Crystal  Space group  Method  Mixing energy relative to ZrTiMnRu and HfTiMnRu in the F-43m structure [meV atom⁻¹]
Ru2Mn2Ti2ZrHf  No. 115  MACE-MPA-0 (machine-learned potential)  0.015